Computed values

ωB97X-D3(BJ) gives the gas-phase conversion of PtCl₂(CO)₂ to Pt(SiCl₃)Cl(CO)₂ via silylation by SiHCl₃ with release of HCl a length of the newly formed Pt–Si bond in the first product of 2.31 Å, a Pt-Si Mayer BO (bond formed, product 1) of 0.91, a q_Hirshfeld(Pt) in product 1 of 0.21 e, a new H–Cl bond length in the second product of 1.28 Å and a BO_Mayer(H–Cl) of the new bond in product 2 of 0.99.